DFT results

With GGA-PBEsol, we obtain for ScMnFe4 (F-43m) a second-order elastic constant C44 of 96.32 GPa, a highest spin magnetic moment among all atomic sites of 3.228 μ_B and a Poisson's ratio (Voigt–Reuss–Hill average) of 0.290.